DFT results

Q: What does r2SCAN+rVV10 give for Sb2Se2S (#166)?
A: The density is 5.50 g/cm³, the energy above competing phases is 24 meV/atom and the cohesive energy is 3.09 eV/atom.

Q: What does VASP (PBEsol with hybrid band edges) give for WS2, doped with 10^18.7 cm⁻³ Ta, grown at 700 °C with anion share 0.1?
A: The log10 of the holes per cm³ is 17.37, the acceptor level is 0.203 eV, the log10 of the solubility per cm³ is 20.47 and the supersaturation is -0.688 eV.

Task: estimate the r2SCAN+rVV10 result for the (100) surface plane of SbO(PO4) (#15).
Answer: surface energy 1.33 J/m²

Q: What does VASP (PBEsol with hybrid band edges) give for ZnTe grown at 700 °C with anion share 0.1, incorporating 10% CdTe and 10^17.9 antimony atoms per cm³?
A: The supersaturation is -0.0971 eV.